Simulation summary

Task: estimate the DFT (PBEsol) result for Mg2ZrO4 (magnesium zirconium oxide) (C2/m).
Answer: wavenumber of the lowest-lying optical phonon at the Brillouin zone centre (negative if imaginary) 151.7 cm⁻¹, average high-frequency dielectric constant 3.514 and static refractive index n(0) averaged over directions 1.875

Task: estimate the r2SCAN meta-GGA result for CaY2S3O (Cm).
Answer: wavenumber of the lowest-lying optical phonon at the Brillouin zone centre (negative if imaginary) 95.23 cm⁻¹, average high-frequency dielectric constant 4.721 and static refractive index n(0) averaged over directions 2.173

Experimentally, unstrained Mg2SiO4 (olivine) has a refractive index of 1.651 (at 589 nm, mean index).
Q: What does r2SCAN meta-GGA give for magnesium orthosilicate (Mg2SiO4) (P-3m1) (uniaxial [1-100] strain of -2.4%)?
A: The wavenumber of the lowest-lying optical phonon at the Brillouin zone centre (negative if imaginary) is 150.2 cm⁻¹, the average high-frequency dielectric constant is 2.716 and the static refractive index n(0) averaged over directions is 1.648.

Task: estimate the PET-OMAD-S (machine-learned potential) result for HfZr3Cu2 intermetallic (P4mm) (cell parameters taken from HfZr3Au2).
Answer: wavenumber of the lowest-lying optical phonon at the Brillouin zone centre (negative if imaginary) 58.54 cm⁻¹

Task: estimate the DFT (PBEsol) result for cesium tungstate (Cs2WO4) (I-42m).
Answer: wavenumber of the lowest-lying optical phonon at the Brillouin zone centre (negative if imaginary) 31.55 cm⁻¹, average high-frequency dielectric constant 2.205, static refractive index n(0) averaged over directions 1.485 and extraordinary minus ordinary refractive index 0.003

Task: estimate the MACE-MPA-0 (machine-learned potential) result for LiLa2CuO2Se2 (P-4m2).
Answer: wavenumber of the lowest-lying optical phonon at the Brillouin zone centre (negative if imaginary) 56.39 cm⁻¹

As measured, CaSnO3 (Pnma) has a thermal conductivity of 0.0302 W/(cm K) (ceramic, 317.9 K, sample density 5.08 g/cm3, water absorption 0.57%, longitudinal heat flow).
Q: What does r2SCAN meta-GGA give for calcium stannate (CaSnO3) (Cmcm)?
A: The wavenumber of the lowest-lying optical phonon at the Brillouin zone centre (negative if imaginary) is 90.30 cm⁻¹, the average κ_L at 300 K is 13.00 W/m·K and the lattice thermal conductivity (κ_xx + κ_yy + κ_zz)/3 at 300 K with one isotope per element is 13.26 W/m·K.

Task: estimate the PET-MAD-S 1.6 (machine-learned potential) result for BaCu3Si (barium copper silicide) (R3m) (remark: doubtful: the cell isn't fully relaxed).
Answer: wavenumber of the lowest-lying optical phonon at the Brillouin zone centre (negative if imaginary) 24.74 cm⁻¹

Q: What does PET-OMat-S (machine-learned potential) give for Sc3CuGaAl2Ge2 (Amm2)?
A: The wavenumber of the lowest-lying optical phonon at the Brillouin zone centre (negative if imaginary) is 106.3 cm⁻¹.

Task: estimate the r2SCAN meta-GGA result for SnGe (tin germanide) (P-6m2).
Answer: wavenumber of the lowest-lying optical phonon at the Brillouin zone centre (negative if imaginary) 29.13 cm⁻¹

Task: estimate the GFN1-xTB (tight binding) result for GaAlP2 (gallium aluminum phosphide) (R3m) (under biaxial strain of +0.75% in the (0001) plane).
Answer: wavenumber of the lowest-lying optical phonon at the Brillouin zone centre (negative if imaginary) 82.68 cm⁻¹

Task: estimate the r2SCAN meta-GGA result for RbKAu2SeS (Amm2) (under biaxial strain of +1% in the (001) plane, other dimensions fixed).
Answer: wavenumber of the lowest-lying optical phonon at the Brillouin zone centre (negative if imaginary) 25.48 cm⁻¹, average high-frequency dielectric constant 4.275 and static refractive index n(0) averaged over directions 2.068